Calculated properties

Calculations on P at a substitutional site (P$_{\mathrm{C}}$) in hexagonal diamond (C) (1 in 48) with revPBE+D3(BJ) (remark: doubtful: it includes the strain energy of another functional's geometry) yield a substitution energy E$_{sub}$ of 6.1 eV.
Calculations on a (0001)-oriented Pt$_2$Ga$_3$ surface (space group P$\bar{3}$m1) (10.4 Å film) with PBEsol yield a work function φ of 4.3 eV.
Calculations on Pd$_2$AuAg (space group P2/m) with PBEsol yield a lattice parameter along the a axis of 4.844 Å, a b lattice parameter of 2.805 Å and a unit cell dimension c of 4.869 Å.
With PBEsol, we obtain for the (10-10) surface of AuCu3Sn4 (space group P-3m1) (7.2 Å film) a work function φ of 4.3 eV.